DFT results

RbAg2Br4 [P42/mmc] | r2SCAN+rVV10 | nearest neighbours (Ag–Br) 2.63 Å | nearest neighbours (Rb–Br) 3.45 Å
TaV₅Ru₆ [Cmmm] | r²SCAN | nearest neighbours (V–Ru) 2.59 Å | nearest neighbours (Ta–Ru) 2.65 Å